First-principles data

Q: What does GFN1-xTB (tight binding) give for Zr$_{2}$WMoS$_{8}$ [Pm] (+1% equibiaxial strain in (001)) (remark: doubtful: it relaxed to a cell whose proportions differ from the given one's by over 8%)?
A: The strain energy E$_{s}$ is 2.099 meV atom⁻¹ and the mean biaxial stress (tension positive) is 1.699 GPa.